* Cr at the Σ5 (210)[001] symmetric tilt grain boundary in bcc Mo, one solute atom per 0.89 nm²: r2SCAN (remark: only its sign was checked against measurements; the fracture surfaces are metastable) change in ideal work of separation per segregant atom, Rice-Wang thermodynamic model, segregant at its most favourable site on either fracture surface (negative if embrittling) -0.56 eV, change in ideal work of separation per area, solute in its most stable free-surface site on either side -0.10 J/m^2
* Pd at the Σ17(410)[001] STGB in fcc Cu, area per solute atom of 0.79 nm²: PBEsol (remark: only its sign in r2SCAN was checked against measurements) change in ideal work of separation per segregant atom, Rice-Wang thermodynamic model, segregant at its most favourable site on either fracture surface (negative if embrittling) 0.39 eV
* Mg at the coincidence interface of Ir(111) with N-terminated TiN(111), one solute atom per 1.02 nm², matched at 16:13 surface cells, rotated by 13.9°, TiN strained by 0.8% and 0.8%: r2SCAN (remark: this method missed its lab check; an idealized interface, with no sites tried inside the TiN) ΔW<sub>sep</sub> per solute atom (Rice-Wang), solute on the TiN fracture surface, negative for embrittlement -0.10 eV, areal change in work of separation caused by the solute (negative if embrittling), solute on the TiN fracture surface -0.02 J/m^2
* Mo at the Σ3 (112)[1-10] symmetric tilt grain boundary in fcc Ir, one solute atom per 0.72 nm²: RPBE (remark: only its sign in r2SCAN was checked against measurements) change in ideal work of separation per segregant atom, Rice-Wang thermodynamic model, segregant at its most favourable site on either fracture surface (negative if embrittling) -0.24 eV